GGA-PBEsol gives V2IrC (#166) a density of states N(E) averaged over approximately E_F ± 0.2 eV of 0.709 states/eV per atom, a mean carrier speed at the Fermi energy of 3.605 10⁵ m/s, a VRH shear modulus G of 147.1 GPa, an E_VRH of 378.5 GPa, a C11 of 535.9 GPa and a C12 of 160.4 GPa.